1. EuGa₂Te₄ (Cccm): r2SCAN+rVV10 shear modulus μ 19.5 GPa, Young's modulus E 48.1 GPa, Poisson's ratio (μ) 0.23, density ρ 5.97 g/cm^3, bulk modulus B 29.6 GPa, universal anisotropic index 0.51
2. Mg₁₄MnSn (Amm2): r²SCAN modulus of the Mn atomic spin moment with SO coupling 4.26 μB
3. KRhIO6 (P312): r²SCAN O 2p PDOS per atom integrated over occupied states 4.8, DOS-weighted average of E − E_VBM over occupied O 2p states -3.47 eV
4. C₁₅H₁₀O₆Zn (P2/c): r2SCAN+rVV10 O 2p PDOS per atom integrated over occupied states 4.8, DOS-weighted average of E − E_VBM over occupied O 2p states -3.52 eV
5. FeGa₂La (Cmmm): r²SCAN average Bader volume of La 23.4 Å^3, average Bader volume of Fe 16.2 Å^3, average Bader volume of Ga 22.2 Å^3
6. Mn₂N (C2/m): r²SCAN Mn 3d projected DOS at the Fermi level (states/eV per Mn atom) 0.32, N 2p projected DOS at the Fermi level (states/eV per N atom) 0.10
7. Pd₅Si (C2/m): r²SCAN V_zz(Si) -3.39 ×10²¹ V/m², (V_xx − V_yy)/V_zz at the Si site 0.69
8. Cl₈Fe₂KNa (C2/m): r2SCAN+U+rVV10 mean Fe spin moment together with the spin it induces in its surroundings 5 μB